Task: estimate the PBEsol on HSE06 geometries result for Zn on Sn's site in rutile SnO2 (P42/mnm) (charge +1, spin 3/2, about Cs symmetry, nucleus: Zn with 3 O at 1.94 to 1.95 Å, part of the defect, 2.36 Å from the atom with the most spin) (remark: a lower, rearranged state exists; not a gapped ground state in this method; the isotropic part lacks core polarization).
Answer: isotropic hyperfine coupling constant of ⁶⁷Zn -8.02 MHz and axial hyperfine parameter b(⁶⁷Zn) (where A∥ = a + 2b) 2.25 MHz

Task: estimate the PBEsol (partly with r2SCAN force constants) + T-matrix result for the point defect C_i in zinc oxide (+1 charge state with 1 unpaired e⁻) (remark: not checked against measurements; the defect's scattering is probably a little low; a charged defect's resonance can depend on the cell's size; leaves out scattering by the defect's spin or reorientation; from a small supercell, whose images affect the defect strongly; rough, as an atom is too loosely held to be harmonic).
Answer: minimum resonant phonon-scattering frequency, sharp or broad, from the phase shifts δ(ω) 2.2 THz

Q: What does RPBE give for tungsten-vacancy-assisted migration of tungsten-site niobium in tungsten (path: the lowest for long-range travel) (remark: the same calculation in PBEsol missed its lab check)?
A: The lowest eigenvalue of the saddle-point elastic dipole tensor relative to the orientation-averaged ground state (positive for lattice expansion) is -4.5 eV, the intermediate principal value of the saddle-point elastic dipole tensor relative to the orientation-averaged ground state (positive = expansive) is 4.1 eV and the largest principal value of the saddle-point elastic dipole tensor relative to the orientationally averaged ground-state dipole tensor (positive for lattice expansion) is 4.6 eV.

Q: What does r²SCAN give for hexagonal tungsten carbide (P-6m2) (WC-type, [0001] tension under a constant hydrostatic pressure of 4 GPa, other stress components relaxed, stress and strain relative to the hydrostatic state) (remark: past the first instability in r2SCAN)?
A: The strain enthalpy at 15% tensile strain is 520.8 meV per atom, the strain enthalpy at 17.5% tensile strain is 675.0 meV per atom, the strain enthalpy at 20% tensile strain is 838.7 meV per atom, the strain enthalpy at 22.5% tensile strain is 1007.7 meV per atom, the strain enthalpy at 25% tensile strain is 1179.0 meV per atom and the strain enthalpy at 27.5% tensile strain is 1350.3 meV per atom.

Q: What does r2SCAN ΔSCF on HSE06 geometries give for an O atom (bonded to 3 Al at 1.85 to 1.96 Å; 2.8 Å from the defect's centre; 6.0 Å into the amorphous Al2O3 from the interface) at an O vacancy (charge 0; 3.8 Å into the amorphous Al2O3 from the interface) in a stack of Al2O3/Si(001) stack (remark: atoms' shifts narrowly missed their lab check; one small model of the interface; includes a wider rearrangement of the stack)?
A: The O 1s binding energy shift relative to the average inside the defect-free amorphous Al2O3 is 0.81 eV.

Task: estimate the BEEF-vdW on rev-vdW-DF2 geometries result for an ordered monolayer of the amine C12H27N (R-NH2 → RNH2*, R = dodecyl) on bare (0001)-oriented rhenium surface (2-molecule cell, 4.36 molecules/nm²) (remark: this kind of calculation missed its lab check; such changes were mostly too negative).
Answer: work function change upon coating -2.81 eV

Q: What does ωB97M-V/SMD//B3LYP-D4 with no outer waters give for [Co(CH2N5)2(OH)(H2O)]- (solvent: water) (tetrahedral, quartet, ligand bound by 2 ring N; ligand, in any protonation state: 5-aminotetrazolate)?
A: The orbital energy of the HOMO is -8.512 eV, the E(LUMO) (may correspond to a diffuse state) is 0.780 eV, the solvation free energy (continuum model) is -304.0 kJ mol⁻¹ and the magnitude of the dipole moment with the center of mass as origin is 10.99 D.

Q: What does r2SCAN-D4//ωB97X-D3(BJ) give for the gas-phase ion-pair formation e⁻ + Cu(acac)(NMe3) → Cu(acac)⁻ + NMe3⁺ + e⁻ (acac: acetylacetonato) (remark: not checked against measurements)?
A: The thermochemical threshold Eth(0 K) is 8.39 eV.

Q: What does r²SCAN give for migration of the phosphorus interstitial in cubic zirconium nitride (Fm-3m) (P on the N site with that atom kicked out in the ground state, at the highest saddle point for 3D diffusion, where P has 2 N and 2 Zr neighbors)?
A: The energy ħω of the lower of the two P modes transverse to the diffusion path (frozen lattice) is 37 meV and the upper local-mode energy ħω_⊥ of phosphorus transverse to the path (frozen host) is 86 meV.

Task: estimate the RPBE on rescaled r2SCAN geometries result for a freestanding 3.08 nm (100) film of cubic tantalum nitride (Fm-3m) (number of atomic layers N = 14) (remark: partly reconstructed from the ideal cut).
Answer: density of states at the Fermi level 0.424 states/(eV atom)

Q: What does r2SCAN+rVV10 give for antipolar orthorhombic (Pbca) Hf0.5Zr0.5O2 with Sn on 6.25% of the cation sites (clamped to the polar phase's (001) plane at -2% biaxial strain, in its own lowest orientation, one quasi-random Hf15Zr15Sn2O64 cell) (remark: not checked against measurements)?
A: The min(apc, bpc, cpc) is 4.936 angstrom, the intermediate axis length of the pseudocubic unit cell is 5.150 angstrom and the maximum pseudocubic lattice parameter is 5.240 angstrom.

Task: estimate the r²SCAN result for an O atom (bonded to 1 In, 1 Ga and 1 Zn; 3.45 Å from the defect) at interstitial H (charge -1; as a hydroxyl; nearest metals Zn at 2.6 Å, In at 2.7 Å, In at 3.0 Å, In at 3.1 Å and In at 3.1 Å) in amorphous multicomponent oxide with In, Ga and Zn cations in a mole ratio of 2:1:1 (remark: not checked against measurements; a learned potential made the glass; metals trap two of the electrons, and in HSE06 such forms are almost never as stable as charge +1; includes a lasting rearrangement of the glass; without the cell's charged background, about 0.2 eV higher per unit of positive charge; with the core hole its sign may differ).
Answer: initial-state O 1s binding energy relative to the average for oxygen in the defect-free film -0.19 eV and initial-state O 1s core-level binding energy shift relative to the same atom in the defect-free structure 0.14 eV

Q: What does HSE06 give for a nearest-neighbor F_O–Y_Ge pair in hexagonal germanium dioxide (charge +1, spin 1/2, about C1 symmetry, nucleus: O with 1 Ge at 1.71 Å and 1 Y at 2.05 Å, 2.85 Å from the atom with the most spin)?
A: The isotropic ¹⁷O hyperfine constant A_iso is -9.06 MHz, the anisotropic ¹⁷O hyperfine coupling constant b (A∥ = a + 2b) is -5.91 MHz, the ¹⁷O CQ is -5.74 MHz, the η_EFG is 0.15, the N↑ − N↓ in the atom's Voronoi cell is 0.033 electrons and the s-projected spin magnetization within the atom's PAW sphere is 0.001 electrons.

Task: estimate the r2SCAN+rVV10 result for the reaction O-ZrCl3* + H2O → O-ZrCl2(OH)* + HCl (co-reactant's ligand exchange; following O-H* + ZrCl4 → O-ZrCl3* + HCl; the grafted Zr is bonded to one O and two OH of the surface) on hydroxylated α-Al2O3(0001), with 15.3 bridging OH per nm² (periodic cell with a 1.37 nm² cross section).
Answer: calculated E_gap (thin slab, incl. surface states, before reaction) 4.26 eV and calculated thin-slab band gap including surface states after the reaction and removal of any gaseous product 4.67 eV

Task: estimate the binary-encounter-Bethe (BEB) theory on G0W0 levels//ωB97X-D3(BJ) result for gaseous SiH2(tBu) (name: (tert-butyl)dihydridosilicon) (remark: not checked against measurements).
Answer: total cross section for ionization by electron impact at 70 eV 16.3 Å², total cross section for ionization by electron impact at 100 eV 15.5 Å², total cross section for ionization by electron impact at 200 eV 11.9 Å², total cross section for ionization by electron impact at 500 eV 6.79 Å² and total cross section for ionization by electron impact at 1000 eV 4.07 Å²

Q: What does r2SCAN+rVV10 give for the band of the Si-O stretch of OH bonded to Si (mixed with the motion of the slab's own bonds; bend of OH bonded to Si; the higher in wavenumber of 2 such; 7 modes per cell) at the reacting site before the step Zr-O-H* + HfCl4 → Zr-O-HfCl3* + HCl (earlier: ZrCl4 binds at O-H and loses Cl as HCl, then H2O replaces the grafted group's Cl with OH, releasing HCl (three times)) on low-cristobalite SiO2(101) (single-silanol coverage: 4.9 nm⁻²) (lateral cell size 1.6 nm²) (remark: such values missed their lab check in r2SCAN+rVV10)?
A: The intensity-weighted mean harmonic frequency is 950 cm^-1 and the harmonic freq. (deuterated, H → D) is 925 cm^-1.